Crystal, Space group, Theory, D(E) averaged from about 0.4 eV below to about 0.4 eV above E_F [states/eV per atom]
Sr3Zn, P4/mmm, DFT-r2SCAN, 0.960
Ta6Zn2GaAl3, C2, AM05, 0.425